Calculated properties

[HSE06 hybrid DFT] BaWN3 [C2]: theoretical band-gap energy = 1.61 eV
[r²SCAN+rVV10] NbP2Se6 [P1]: theoretical band-gap energy = 0.46 eV
[HSE06 hybrid DFT] Cu2SnTe2 [C2/c]: theoretical band-gap energy = 0.38 eV
[HSE06 hybrid DFT] SrZnGe [P-6m2]: theoretical band-gap energy = 0.00 eV
[HSE06 hybrid DFT] Ce2PuO4Se [P4/mmm]: theoretical band-gap energy = 1.24 eV
[GW (G0W0@r²SCAN)] wurtsalt ZnZrN2 [P3m1]: theoretical band-gap energy = 3.14 eV
[r2SCAN meta-GGA] Pb2Rh2O7 [Fd-3m]: theoretical band-gap energy = 0.62 eV
[r2SCAN meta-GGA] BaCu3In2 [Cmcm]: theoretical band-gap energy = 0.00 eV
[HSE06 hybrid DFT] Ba5AuO [C2/c]: theoretical band-gap energy = 0.00 eV
[HSE06 hybrid DFT] Na2Cu2Si4O11 [P-1]: theoretical band-gap energy = 4.45 eV
[HSE06 hybrid DFT] Rb2PtF8 [C2/m]: theoretical band-gap energy = 1.64 eV
[HSE06 hybrid DFT] MgSnBr4 [P2/m]: theoretical band-gap energy = 3.11 eV
[r2SCAN meta-GGA] Ca2Zn5Ge3 [P-4m2]: theoretical band-gap energy = 0.00 eV
[HSE06 hybrid DFT] Rb2HI [R-3m]: theoretical band-gap energy = 4.43 eV
[HSE06 hybrid DFT] Sr3PdSi2 [P21/c]: theoretical band-gap energy = 0.23 eV
[HSE06 hybrid DFT] Bi2CoMnO6 [C2/c]: theoretical band-gap energy = 2.01 eV
[HSE06 hybrid DFT] padmaite (BiPdSe): theoretical band-gap energy = 0.00 eV; vs expt.: band gap = 0 eV (a metal, no gap)
[r2SCAN meta-GGA] YSc4In15 [P4/mmm]: theoretical band-gap energy = 0.00 eV
[HSE06 hybrid DFT] AuBr2 [P-1]: theoretical band-gap energy = 1.14 eV
[HSE06 hybrid DFT] LuAlO3 [Pnma]: theoretical band-gap energy = 7.76 eV
[HSE06 hybrid DFT] RbNaSO4 [P31c]: theoretical band-gap energy = 6.50 eV
[HSE06 hybrid DFT] SnTeSe [Pnma]: theoretical band-gap energy = 0.00 eV
[HSE06 hybrid DFT] Li2SrPbBr6 [R3]: theoretical band-gap energy = 4.37 eV
[HSE06 hybrid DFT] K3AuI2 [Immm]: theoretical band-gap energy = 3.96 eV